Calculated properties

compound  space group  theory  density [g/cm³]  energy above competing phases [meV/atom]  cohesive energy [eV/atom]
CsLaO2  R-3m  DFT-r2SCAN  5.94  -70  5.37